Simulation summary

3-hexyne adsorbed on hydroxylated (-111) surface of monoclinic ZrO2, with 4.5 bridging OH groups per nm² (1.33 nm² slab cell, gas phase at 10 Pa) was studied in transition-state theory on rev-vdW-DF2//r²SCAN+rVV10 (remark: not checked against measurements), where its log10 of the equilibrium fractional coverage by the intact molecule, ignoring reactions (250 °C) equals -7.2.
Within transition-state theory on rev-vdW-DF2//r²SCAN+rVV10, SiH3(NSi2H6) adsorbed on a full inhibitor layer of (dimethylamino)trimethylsilane (bound by SiMe3(NMe2) → SiC5H14N* + ½ H2; 2.0 per nm²), less one molecule per cell, on clean W(110) (1.48 nm² slab cell, gas phase at 10 Pa) (remark: not checked against measurements; with estimated vibrations) is found to have a log10 of the equilibrium fractional coverage by the intact molecule, ignoring reactions (250 °C) of 0.0.
Within transition-state theory on rev-vdW-DF2//r²SCAN+rVV10, MoCl5 adsorbed on a full inhibitor layer of CF3C2H4SH (bound by CF3C2H4SH + OH* → C3H4SF3* + H2O; 2.7 per nm²), less one molecule per cell, on a-Al2O3 (7.2 OH/nm²) (1.11 nm² slab cell, gas phase at 10 Pa) (remark: not checked against measurements; one patch of a glass that a learned potential made; the slab has a lower form; with estimated vibrations) is found to have a log10 of the equilibrium fractional coverage by the intact molecule, ignoring reactions (400 °C) of -2.9.
MoOF4 adsorbed on silicon (100) surface, 2×1 dimer reconstruction, with one hydrogen atom on each dimer atom (1.18 nm² slab cell, gas phase at 10 Pa) was studied in transition-state theory on rev-vdW-DF2//r²SCAN+rVV10 (remark: not checked against measurements; an electron probably moves on adsorption), where its log10 of the equilibrium fractional coverage by the intact molecule, ignoring reactions (250 °C) equals -9.1.
Within transition-state theory on optB88-vdW//r²SCAN+rVV10, bis(ethylcyclopentadienyl)ruthenium adsorbed on a full inhibitor layer of trichloro(propyl)silane (bound by Si(nPr)Cl3 → SiC3H7Cl2* + Cl*; 1.7 per nm²) on bare TiN(100) (1.78 nm² cell, gas at 10 Pa) (remark: not checked against measurements; with estimated vibrations) is found to have a log10 of the equilibrium fractional coverage by the intact molecule, ignoring reactions (250 °C) of -4.5.
HfCl4 adsorbed on a full inhibitor layer of butylamine (bound by BuNH2 → C4H10N* + ½ H2; 2.5 per nm²) on clean Ru(0001) (1.57 nm² slab cell, gas phase at 10 Pa) was studied in transition-state theory on optB88-vdW//r²SCAN+rVV10 (remark: not checked against measurements; with estimated vibrations), where its log10 of the equilibrium fractional coverage by the intact molecule, ignoring reactions (250 °C) equals -4.1.
Within transition-state theory on ωB97M-V//r²SCAN+rVV10, HfCl4 adsorbed on a full inhibitor layer of dichlorodimethylsilane (bound by SiMe2Cl2 + H* → SiC2H6Cl* + HCl; 2.6 per nm²) on non-crystalline Si3N4 with 4.3 surface NH2 and 4.3 surface NH per square nanometer (1.16 nm² slab cell, gas phase at 10 Pa) (remark: not checked against measurements; one patch of a glass that a learned potential made; the slab has a lower form; with estimated vibrations) is found to have a log10 of the equilibrium fractional coverage by the intact molecule, ignoring reactions (250 °C) of -7.7.
Within transition-state theory on r²SCAN+rVV10, trichloro(cyclopentadienyl)hafnium adsorbed on a full inhibitor layer of acetylacetone (enol) (bound by Hacac → C5H7O2* + ½ H2; 2.7 per nm²) on clean Cu(111) (1.48 nm² slab cell, gas phase at 10 Pa) (remark: not checked against measurements; it binds more strongly between the inhibitors; rates may be too high at low temperature; the inhibitors move aside, over an unknown barrier; with estimated vibrations) is found to have a log10 of the equilibrium fractional coverage by the intact molecule, ignoring reactions (250 °C) of -5.7.
Within transition-state theory on HSE06-D3(BJ)//r²SCAN+rVV10, tricarbonyl(2,3-dimethylbutadiene)ruthenium adsorbed on a full inhibitor layer of trimethoxy(propyl)silane (bound by Si(nPr)(OMe)3 + H* → SiC5H13O2* + CH4O; 2.8 per nm²) on a-SiO2 (4.1 OH/nm²) (1.45 nm² slab cell, gas phase at 10 Pa) (remark: not checked against measurements; one patch of a glass that a learned potential made; the slab has a lower form; with estimated vibrations) is found to have a log10 of the equilibrium fractional coverage by the intact molecule, ignoring reactions (250 °C) of -9.5.
(cyclopentadienyl)tris(dimethylamido)hafnium adsorbed on a full inhibitor layer of butyltrihydroxysilane (bound by Si(nBu)(OH)3 + OH* → SiC4H11O3* + H2O; 4.2 per nm²), less one molecule per cell, on a-HfO2 (6.7 OH/nm²) (1.19 nm² slab cell, gas phase at 10 Pa) was studied in transition-state theory on r²SCAN+rVV10 (remark: not checked against measurements; one patch of a glass that a learned potential made; the reference layer relaxed to a lower form; with estimated vibrations), where its log10 of the equilibrium fractional coverage by the intact molecule, ignoring reactions (250 °C) equals -7.2.
B2H6 adsorbed on pristine Si0.5Ge0.5(100) with tilted dimers in a p(2×2) arrangement (1.22 nm² slab cell, gas phase at 10 Pa) was studied in transition-state theory on optB88-vdW//r²SCAN+rVV10 (remark: not checked against measurements; one random arrangement of the alloy), where its log10 of the equilibrium fractional coverage by the intact molecule, ignoring reactions (250 °C) equals -7.5.
Within transition-state theory on r²SCAN+rVV10, MoO2Cl2 adsorbed on a full inhibitor layer of methoxytrimethylsilane (bound by SiMe3(OMe) → SiC4H11O* + ½ H2; 2.6 per nm²) on bare Mo(110) (1.54 nm² cell, gas at 10 Pa) (remark: not checked against measurements; with estimated vibrations) is found to have a log10 of the equilibrium fractional coverage by the intact molecule, ignoring reactions (400 °C) of 0.0.
3-hexyne adsorbed on amorphous WO3, OH coverage 4.1 nm⁻² (native WOx model) (1.46 nm² slab cell, gas phase at 10 Pa) was studied in transition-state theory on HSE06-D3(BJ)//r²SCAN+rVV10 (remark: not checked against measurements; one patch of a glass that a learned potential made), where its log10 of the equilibrium fractional coverage by the intact molecule, ignoring reactions (250 °C) equals -5.6.
Acetylacetone (enol) adsorbed on AlN(0001) surface terminated by NH2 on three quarters of the top Al and by NH3 on the remaining quarter (1.00 nm² slab cell, gas phase at 10 Pa) was studied in transition-state theory on ωB97M-V//r²SCAN+rVV10 (remark: not checked against measurements; the polar slab has an unscreened field), where its log10 of the equilibrium fractional coverage by the intact molecule, ignoring reactions (250 °C) equals -6.9.
Within transition-state theory on HSE06-D3(BJ)//r²SCAN+rVV10, (tert-butyl)phosphine adsorbed on a-Si2N2O with NH2, OH and NH surface densities of 1.7, 3.4 and 3.4 nm⁻² (1.18 nm² slab cell, gas phase at 10 Pa) (remark: not checked against measurements; one patch of a glass that a learned potential made; the slab has a lower form) is found to have a log10 of the equilibrium fractional coverage by the intact molecule, ignoring reactions (250 °C) of -6.7.
Within transition-state theory on rev-vdW-DF2//r²SCAN+rVV10, bis(ethylcyclopentadienyl)ruthenium adsorbed on a full inhibitor layer of acetylacetone (enol) (bound by Hacac + OH* → C5H7O2* + H2O; 2.0 per nm²) on amorphous TiO2 with 4.1 OH per nm² (1.46 nm² cell, gas at 10 Pa) (remark: not checked against measurements; one patch of a glass that a learned potential made; with estimated vibrations) is found to have a log10 of the equilibrium fractional coverage by the intact molecule, ignoring reactions (250 °C) of -6.0.
H2 adsorbed on a full inhibitor layer of bis(dimethylamino)dimethylsilane (bound by SiMe2(NMe2)2 → SiC6H17N2* + ½ H2; 0.7 per nm²) on clean Co(0001) (1.47 nm² slab cell, gas phase at 10 Pa) was studied in transition-state theory on rev-vdW-DF2//r²SCAN+rVV10 (remark: r2SCAN+rVV10 missed its lab check on layers' densities and losses; includes a rearrangement of the surface), where its log10 of the equilibrium fractional coverage by the intact molecule, ignoring reactions (250 °C) equals -9.1.
Bis(acetylacetonato)dioxomolybdenum adsorbed on a-Ta2O5 (4.7 OH/nm²) (1.27 nm² slab cell, gas phase at 10 Pa) was studied in transition-state theory on optB88-vdW//r²SCAN+rVV10 (remark: not checked against measurements; one patch of a glass that a learned potential made; the slab has a lower form), where its log10 of the equilibrium fractional coverage by the intact molecule, ignoring reactions (250 °C) equals 0.0.
3-hexyne adsorbed on Cu2O(100) with 5.6 bridging OH per nm² (a model of copper's native oxide) (1.43 nm² cell, gas at 10 Pa) was studied in transition-state theory on rev-vdW-DF2//r²SCAN+rVV10 (remark: not checked against measurements), where its log10 of the equilibrium fractional coverage by the intact molecule, ignoring reactions (250 °C) equals -7.2.